DFT results

formula & space group & functional & remark & density of states within about 0.4 eV of the Fermi level [states/eV per atom] \\
\hline
TaSi$_{3}$C$_{4}$ & #156 & r²SCAN & doubtful: the average over energy may be far from the value at the Fermi level itself, and can even change the other way & 0.129 \\